Computed values

ligand-dissociation step Ru(CH₃C(CH₂)CHC(CH₂)CH₂)* ⟶ Ru* + CH₃C(CH₂)CHC(CH₂)CH₂* at the Ru(101̄5) surface by rev-vdW-DF2 (remark: this method missed its lab check; an earlier saddle may be higher; no saddle, and the path may rise further) → maximum energy along the proposed reaction path, relative to the adsorbed reactant 0.55 eV
a shorted capacitor of polar (Pca21) Hf0.5Zr0.5O2 (001) between Mo(110) electrodes, 8 cation planes thick, ordered alloy, bcc Mo strained to fit the film, abrupt single-domain model, polarization counted from cubic fluorite, with 1 O added for each outermost cation at its top interface, polarized away from the top interface by RPBE on r²SCAN+rVV10 geometries (remark: not checked against measurements) → top-contact Schottky barrier for electrons minus that of the stoichiometric contact 0.26 eV